DFT results

Task: estimate the r2SCAN, against HSE06's band edges result for hydrogen in an interstitial position (H$_\text{i}$) in Ra$_{3}$Sn$_{2}$Te$_{6}$ [R$\bar{3}$c].
Answer: acceptor level position above E$_{v}$ 1.00 eV and defect formation energy of interstitial hydrogen in the +1 charge state for E$_{F}$ at the top of the valence band 0.73 eV

Task: estimate the r2SCAN+rVV10, against HSE06's band edges result for phosphorus replacing sulfur (P$_\text{S}$) in ZnBeS$_{2}$ [I$\bar{4}$2d].
Answer: acceptor level position above E$_{v}$ 1.28 eV, min(E$_{T}$ − E$_{V}$, E$_{C}$ − E$_{T}$) for the deepest defect level 1.28 eV, acceptor-related emission peak energy 2.41 eV and classical capture barrier height in the configuration coordinate diagram 3.36 eV

Q: What does r2SCAN+rVV10, against HSE06's band edges give for beryllium replacing aluminum (Be$_\text{Al}$) in CaMgAl$_{2}$Te$_{2}$S$_{3}$ [P3m1]?
A: The acceptor level position above E$_{v}$ is 0.62 eV, the min(E$_{T}$ − E$_{V}$, E$_{C}$ − E$_{T}$) for the deepest defect level is 0.62 eV, the acceptor-related emission peak energy is 2.04 eV and the classical capture barrier height in the configuration coordinate diagram is 2.94 eV.

Q: What does r2SCAN, against HSE06's band edges give for interstitial Cl in Ruddlesden-Popper Ba2SnO4 [I4/mmm]?
A: The acceptor level position above E$_{v}$ is 1.73 eV and the min(E$_{T}$ − E$_{V}$, E$_{C}$ − E$_{T}$) for the deepest defect level is 1.73 eV.

Q: What does r2SCAN+rVV10, against HSE06's band edges give for P on Cr's site in ZnCrO4 [I-4]?
A: The acceptor level position above E$_{v}$ is 2.22 eV, the min(E$_{T}$ − E$_{V}$, E$_{C}$ − E$_{T}$) for the deepest defect level is 1.45 eV and the classical capture barrier height in the configuration coordinate diagram is 0.09 eV.

Task: estimate the r2SCAN+rVV10, against HSE06's band edges result for P on S's site in ZnBe2SeS2 [Cmc21].
Answer: acceptor level position above E$_{v}$ 1.01 eV, min(E$_{T}$ − E$_{V}$, E$_{C}$ − E$_{T}$) for the deepest defect level 1.01 eV, acceptor-related emission peak energy 2.68 eV and classical capture barrier height in the configuration coordinate diagram 4.45 eV

Q: What does r2SCAN, against HSE06's band edges give for fluorine in an interstitial position (F$_\text{i}$) in MgAl$_{2}$SiN$_{4}$ [Pc]?
A: The acceptor level position above E$_{v}$ is 1.61 eV and the min(E$_{T}$ − E$_{V}$, E$_{C}$ − E$_{T}$) for the deepest defect level is 1.61 eV.

Q: What does r2SCAN+rVV10, against HSE06's band edges give for Rb on Sr's site in Sr3Te2Br2 [R-3m]?
A: The acceptor level position above E$_{v}$ is 0.71 eV, the min(E$_{T}$ − E$_{V}$, E$_{C}$ − E$_{T}$) for the deepest defect level is 0.71 eV, the acceptor-related emission peak energy is 2.00 eV and the classical capture barrier height in the configuration coordinate diagram is 2.07 eV.